{"formula": "monoclinic ZrO2", "sg": "P21/c", "case": "Ta on Zr's site next to Y on Zr's site, charge -1, spin 1/2, about C1 symmetry, nucleus: Zr with 7 O at 2.07 to 2.26 Å, 3.46 Å from the atom with the most spin", "xc": "DD-PBE0 on HSE06 geometries", "net spin on the atom (in its Voronoi cell) [electrons]": 0.015}
{"formula": "zinc-blende GaP", "case": "complex formed by a silicon substitutional on gallium and a gallium vacancy, charge -1, spin 1/2, about C1 symmetry, nucleus: P with 3 Ga at 2.32 to 2.34 Å, 3.6 Å from the atom with the most spin", "xc": "HSE06", "net spin on the atom (in its Voronoi cell) [electrons]": 0.065, "net s spin on the atom (in its PAW sphere) [electrons]": 0.008, "net p spin on the atom (in its PAW sphere) [electrons]": 0.034, "net d spin on the atom (in its PAW sphere) [electrons]": 0.001}
{"formula": "HfSiO4", "sg": "I41/amd", "case": "Cu on Hf's site, charge -1, spin 1, about C2v symmetry, nucleus: Hf with 8 O at 2.12 to 2.29 Å, 3.45 Å from the atom with the most spin, mean of 2 alike", "xc": "r2SCAN on HSE06 geometries", "net spin on the atom (in its Voronoi cell) [electrons]": 0.000}
{"formula": "α-GaN", "case": "complex formed by a beryllium substitutional on gallium and a gallium vacancy, charge -2, spin 1, about C1 symmetry, nucleus: Ga with 4 N at 1.92 to 1.97 Å, 1.92 Å from the atom with the most spin", "xc": "r2SCAN on HSE06 geometries", "net spin on the atom (in its Voronoi cell) [electrons]": -0.006}